* Ag2PbF8 [C2/m, #12]: r2SCAN+rVV10 modulus of elasticity in shear 10 GPa, Young's modulus 28 GPa
* NbAs [I41md, #109], (114) face: r2SCAN γ_surf 2.05 J m⁻²
* Zr3ON [R-3, #148]: r2SCAN ρ(300 K) 79.0 micro-ohm cm
* CsCrO3F [Cc, #9]: r2SCAN theoretical density 3.57 g/cm^3, decomposition energy (negative if stable) -11 meV atom⁻¹, cohesive energy (E_coh) 4.47 eV atom⁻¹
* Ba2Mn2Sb2O [P63/mmc, #194]: r2SCAN+rVV10 with the gap of HSE06, with independent particles optical constant k of the film at 365 nm 1.78, optical constant n of the film at a wavelength of 365 nm 2.72
* ilmenite-type LiAsO3 [R-3]: HSE06 calculated band gap 5.85 eV
* CdTi2O5 [Cmcm]: r2SCAN+rVV10 ΔHf -2.83 eV atom⁻¹
* Ca3Pd7Si4 [C2/m]: r2SCAN mean atomic volume 17.1 Å3/atom
* LiAlSi2O6 [C2/c, #15], (100) face: r2SCAN γ_surf 1.25 J m⁻²
* Ti4WC5 [I4/m, #87]: r2SCAN theoretical density 7.15 g/cm^3, decomposition energy (negative if stable) 4 meV atom⁻¹, cohesive energy (E_coh) 7.32 eV atom⁻¹, electronic DOS g(EF) 0.26 per eV per atom
* Sn2Te5 [C2/m, #12]: HSEsol calculated band gap 0.49 eV
* BaSi2-type BaGe2: r2SCAN+rVV10 bulk elastic modulus 34 GPa
* La2MgGeO6 [R-3]: DD-r2SCANH with spin-orbit coupling smallest vertical gap relative to the band gap Eg, both from DD-r2SCANH 0.10 eV
* InAlTe3 [Cc, #9]: TASK calculated smallest vertical gap minus fundamental gap at the TASK level 0.31 eV
* Al2GeTe [I-42d]: QSGW with the vertex quasiparticle band gap from QSGW including vertex corrections 1.90 eV, minimum vertical gap Eg,dir at the vertex-corrected QSGW level 1.90 eV
* TbFe2Ge2 [I4/mmm, #139]: r2SCAN ΔHf -0.48 eV atom⁻¹
* AgMg2InSe4 [Pmn21], temperature: 600, bands: hse06, carriers: electrons, doping: 19: strained cells' levels (r2SCAN, without spin-orbit coupling) CBM deformation potential E_def 3.3 eV
* CaNi2F6 [P-31m, #162]: r2SCAN+U modulus of elasticity in shear 35 GPa, Young's modulus 92 GPa
* BaGe7N10 [Pc, #7]: DD-RSH-CAM with spin-orbit coupling calculated band gap 4.57 eV
* Sr5Bi2O2 [P4/mmm, #123], (100) face: r2SCAN (remark: may be polar) γ_surf 0.75 J m⁻²
* SrAl2As2O7 [R32, #155]: HSE06 calculated band gap 5.65 eV
* La2MgSb4 [P-4m2]: vdW-DF-cx ΔHf -0.85 eV atom⁻¹
* Y2Ti2Co15 [R-3m, #166]: r2SCAN calculated band gap 0.00 eV
* SrMg2N2 [P-3m1]: fully quasi-harmonic phonons in HSE06 (with r2SCAN's k-mesh correction) average linear thermal expansion coefficient at 300 K (HSE06, full QHA) 11.7 ppm/°C